compound, space group, functional, remark, result
ZrAuZn2, Fm-3m, r2SCAN, doubtful: two programs disagree under PBEsol, EPC constant λ 1.070
Nb3B4, Immm, r2SCAN, -, EPC constant λ 0.347; electronic mean free path at T = 300 K 11.39 nm